DFT results

## ZrPtZn2 (Cmcm)
GGA-PBEsol results
E_f: -0.65 eV atom⁻¹

## Ag2Zn2In2Te3Se3 (P1)
HSE results
remark: doubtful: it includes the strain energy of another functional's geometry
AgZnInTe3–AgZnInSe3 mixing energy (Cm endmembers as reference): 12.00 meV atom⁻¹

## tetragonal Li2SrSnSe4 (I-42m, #121)
r²SCAN+D3(BJ)-ATM results
remark: doubtful: it includes the strain energy of another functional's geometry
E_f: -1.34 eV atom⁻¹

## tetragonal Hf4CuGa (I422, #97)
MACE-MPA-0 (machine-learned potential) results
mean atomic volume: 19.2 Å³/atom

## orthorhombic La2YSc (Pmmm, #47)
AM05 results
remark: doubtful: it relaxed to a cell whose proportions differ from the given one's by over 8%
DOS within ~0.2 eV of EF: 1.193 states/eV per atom
mean Fermi speed: 3.150 10⁵ m/s

## cubic HfRuRhGa (F-43m, #216)
GGA-PBEsol results
DOS within ~0.2 eV of EF: 0.093 states/eV per atom

## YSc5WO12 (P1)
GGA-PBEsol results
static relative permittivity: 28.5

## Ta2SiB (P63/mmc), on the lattice of Ta2GaB
HISS+SOC results
DOS within ~0.2 eV of EF: 0.209 states/eV per atom

## tetragonal MnSnAl (P42/mmc, #131)
GGA-PBEsol results
mean atomic volume: 17.6 Å³/atom

## cubic CoIn (Pm-3m, #221)
HSE results
DOS within ~0.2 eV of EF: 0.519 states/eV per atom
DOS spin polarization near EF: -53.47 %
maximum site-projected spin moment: 1.855 μB

## tetragonal NiCu2Al (P4/mmm, #123)
EAM (force field) results
elastic constant C44: 38.59 GPa
Poisson's ratio (Voigt–Reuss–Hill average): 0.377

## rhombohedral MgBeZn2Te4 (R3m, #160), ε_biax = -0.8% in the (10-10) plane
HSE results
lowest zone-center optical phonon frequency (negative if imaginary): 33.51 cm^-1

## half-Heusler TiCoSb, ε_biax = +2.4% in the (001) plane
r²SCAN results
E_strain: 18.18 meV atom⁻¹
mean in-plane stress (negative in compression): 7.051 GPa

## hexagonal NaCaP (P-62m, #189)
optB88-vdW results
conduction-band effective mass: 0.27 m₀

## orthorhombic MgSiAsP (I212121, #24)
HSE results
calculated Eg^dir: 1.890 eV

## trigonal RbCaSbI6 (P312, #149)
DFT-LDA results
remark: doubtful: it relaxed to a cell whose proportions differ from the given one's by over 8%; without LO-TO splitting
highest optical phonon frequency at Γ: 205 cm^-1

## SrMgO2 (P4/mmm)
rigid-ion Morse (force field) results
mean atomic volume: 14.0 Å³/atom

## cubic ZrPtPdIn (F-43m, #216)
HSE03 results
lowest zone-center optical phonon frequency (negative if imaginary): 60.43 cm^-1

## cubic NbNi2In (Fm-3m, #225)
r²SCAN results
E_f: -0.20 eV atom⁻¹

## rhombohedral Ga5PAs3Sb (R3m, #160)
PET-OMat-S (machine-learned potential) results
lowest zone-center optical phonon frequency (negative if imaginary): 38.87 cm^-1
lattice thermal conductivity (κxx + κyy + κzz)/3 at 300 K: 14.58 W/m·K
phonon thermal conductivity κph in the plane normal to c at 300 K: 17.04 W/m·K
lattice thermal conductivity parallel to c (300 K): 9.667 W/m·K
orientation-averaged phonon thermal conductivity at 300 K for isotopically pure material: 14.81 W/m·K

## hexagonal FrLuSe2 (P63/mmc, #194)
GGA-PBEsol results
remark: without LO-TO splitting
highest optical phonon frequency at Γ: 191 cm^-1

## cubic W2MnRu (Fm-3m, #225)
PET-OMat-S (machine-learned potential) results
E_f: 0.24 eV atom⁻¹

## TaRhPb (F-43m), on the lattice of TaRhSn
GW (G0W0 from HSE06) results
calculated bandgap: 1.45 eV

## tetragonal Ag8Ge (I4/mmm, #139)
r²SCAN results
mass per unit volume: 9.979 g/cm^3
avg. NN distance rNN: 2.900 angstrom
unit cell dimension a: 8.714 angstrom
lattice parameter c: 4.101 angstrom
average bond length from Ag to its 12 closest atoms: 2.903 angstrom